Computed values

With r²SCAN, we obtain for InTe6Y3 (Pnnm, no. 58) a formation energy per atom of -1.31 eV atom⁻¹.

With HSE06, we obtain for Ba3LaV3O12 (Cm) a theoretical bandgap of 5.05 eV.